DFT results

rhombohedral ordered Sn0.5Si0.5C [R3m, rhombohedral] by optB88-vdW => hole mass (harmonic mean over directions) 0.395 m_e
tetragonal La2Ag4TlCd [P4/mmm, tetragonal], +3.6% shear deformation between [001] and [110] by vdW-DF-cx => density of states within about 0.2 eV of the Fermi level 0.678 states/eV per atom
cubic ordered Zr0.75Ti0.25O2 [P-43m, cubic] by rigid-ion Morse (force field) => volume 11 Å³ per atom
orthorhombic ordered PbZr0.5Ti0.5O3 [Pmm2, orthorhombic] by LDA (remark: doubtful: it includes the strain energy of another functional's geometry) => energy of formation -2.7 eV per atom
TaNbO5 [Cm] by MACE-MPA-0 (machine-learned potential) => energy of formation -2.8 eV per atom
tetragonal Y2O2Se (yttrium oxyselenide) [I4/mmm, tetragonal] by GW (G0W0 from PBE) => computed band gap 3.4 eV
Ti4CrC5 [R-3m], -0.5% biaxial strain in the (0001) plane by MACE-MPA-0 (machine-learned potential) => volume 10 Å³ per atom
trigonal Ag2ScAlO4 [P-3m1, trigonal] by r2SCAN => computed smallest direct gap 2.798 eV
orthorhombic ordered Ba0.5Sr0.5ZrO3 [Amm2, orthorhombic] by PBEsol (remark: doubtful) => hole mass (harmonic mean over directions) 1.310 m_e
tetragonal Gd2Au2Pb [P4/mbm, tetragonal] by PBE+U => lattice constant a 8.197 Å, lattice constant c 3.758 Å
orthorhombic Ru2RhNi [Pmmm, orthorhombic] by PET-OMat-S (machine-learned potential) => lowest optical phonon at the zone centre (negative if imaginary) 137.6 cm⁻¹
tetragonal CoPt2Si6 [I4/mmm, tetragonal] by PBEsol => volume 15 Å³ per atom
trigonal AgCuSn2 [P3m1, trigonal] by PBE+D3 (remark: doubtful) => mean Fermi velocity 9.351 10⁵ m/s
L11 NiCu, under uniaxial strain of +3% in the [0001] direction by PBEsol => mean transverse strain -0.646 %
NaLiNb2O6 [R3] by PBE0@PBE => computed band gap 5.8 eV
ordered GeSTe0.5Se0.5, isolated sheet, +1.6% equibiaxial in-plane strain by revPBE => density of states within about 0.2 eV of the Fermi level 0.297 states/eV per atom
InSe (indium(II) selenide), isolated sheet by HSE06 => computed band gap 2.2 eV
beta-cobalt monoaluminide by PBEsol => density 6.340 g/cm³, mean distance to the nearest neighbour 2.445 Å, lattice constant a 2.823 Å, mean distance from the Al site to its 8 nearest neighbours 2.445 Å [measured: density = 6.04 g/cm³ (cubic, theoretical density), a = 2.855 Å (CsCl type)]
trigonal AuCrTe2 [P-3m1, trigonal] by LDA (remark: doubtful: it includes the strain energy of another functional's geometry) => energy of formation 0.1 eV per atom
MgZn3S2Se2 [P3m1] by HSE06@PBE => computed band gap 2.9 eV
ZrPI, isolated sheet by PBE => computed band gap 1.6 eV
trigonal RuNi2Si6 [P-3m1, trigonal] by rVV10 => density of states within about 0.2 eV of the Fermi level 0.289 states/eV per atom
rhombohedral VW2N3 [R32, rhombohedral] by PBE => lattice constant a 4.921 Å, lattice constant c 8.425 Å, density 12.99 g/cm³, mean distance to the nearest neighbour 2.146 Å
orthorhombic MnFe2Ni9 [Cmmm, orthorhombic], -1.5% biaxial strain parallel to (001) by PBEsol => density of states within about 0.4 eV of the Fermi level 0.842 states/eV per atom, spin polarisation near the Fermi level -32.32 %, largest spin moment on one atom 3.192 μB, energy relative to the unstrained cell 4.288 meV/atom, mean in-plane stress, positive in tension -4.569 GPa
orthorhombic HfSnO4 [Cmmm, orthorhombic], under uniaxial strain of +3% in the [100] direction by HSE06@PBE => computed band gap 3.7 eV
orthorhombic ordered Sn0.5Ge0.5 [Pmma, orthorhombic], at 6 gigapascals by PET-MAD-S 1.6 (machine-learned potential) => volume 26 Å³ per atom
wurtzite indium monophosphide [P63mc, hexagonal] by vdW-DF-C09 => elastic Debye temperature 283.0 K [measured: InP (zincblende, F-43m): Debye temperature = 321 K (300 K)]
cubic MgAg6Cl8 [Fm-3m, cubic] by HSE06@PBE => computed band gap 2.6 eV
Nb3AsP2 [C2], +2.4% biaxial strain in the (100) plane by PBEsol => energy relative to the unstrained cell 19.95 meV/atom, mean in-plane stress, positive in tension 7.930 GPa
rhombohedral ordered K0.5Li0.5BiO3 [R32, rhombohedral] by AM05 (remark: doubtful: the gap is so narrow that the bands may be inverted) => mean electron mass 1.07 electron masses
MnHg2Ga2 [Fmmm] by PBEsol (remark: not the ground state) => density of states within about 0.2 eV of the Fermi level 0.524 states/eV per atom, spin polarisation near the Fermi level -81.54 %, largest spin moment on one atom 1.307 μB
In3Ga2P4As [R3m], at 4 GPa by MACE-MPA-0 (machine-learned potential) => volume 24 Å³ per atom